Simulation summary

Crystal, Case, Functional, Remark, ⟨Ti–X⟩ bond length [Å], Effective coordination number of Ti, ⟨La–X⟩ bond length [Å], Effective coordination number of La
α-PbO₂-type TiO₂ co-doped with 1 La on Ti sites and 1 Cl on O sites in 16 formula units, "energetically preferred among sampled configurations, mechanically free, P1 structure", r2SCAN+rVV10, not checked against measurements; the α-PbO2-type cell is partly reconstructed; the α-PbO2-type cell's phonons weren't tested, 1.926, 5.1, 2.416, 6.8